Simulation summary

Within r2SCAN+rVV10, tetragonal Ti2RuNi2Al5 (#123) is found to have a density of states within about 0.2 eV of the Fermi energy of 0.583 states/eV per atom. Within optB88-vdW, cubic Y4Po3Te (#221) is found to have a density of states within about 0.2 eV of the Fermi energy of 0.649 states/eV per atom. Within PBEsol, trigonal Cu7Si2 (#164) is found to have a density of states within about 0.2 eV of the Fermi energy of 0.239 states/eV per atom. Within LDA (VWN), tetragonal Ni5SnP (#123) is found to have a density of states within about 0.2 eV of the Fermi energy of 0.594 states/eV per atom. Sr2Ti2O5 (Pmmm) was studied in LDA, where its density of states within about 0.2 eV of the Fermi energy equals 0.346 states/eV per atom. Within MS-B86bl, orthorhombic MnCo (#65) (remark: not the ground state; doubtful) is found to have a density of states within about 0.2 eV of the Fermi energy of 0.564 states/eV per atom, a spin polarization near the Fermi level of 27.45 % and a maximum atom-resolved spin moment of 2.789 μ_B. Within vdW-DF2, tetragonal SrAgAl3Ga3 (#99) (biaxially strained by -1.5% in the (100) plane, cell otherwise fixed) is found to have a density of states within about 0.2 eV of the Fermi energy of 0.243 states/eV per atom. tetragonal ZrInAl2 (#123) was studied in HSEsol+SOC, where its density of states within about 0.2 eV of the Fermi energy equals 0.464 states/eV per atom, its Voigt–Reuss–Hill shear modulus equals 50.71 GPa, its isotropic Young's modulus in the Voigt–Reuss–Hill (VRH) scheme equals 131.0 GPa, its elastic constant C11 equals 154.7 GPa, its elastic constant C12 equals 100.7 GPa and its elastic constant C13 equals 61.27 GPa.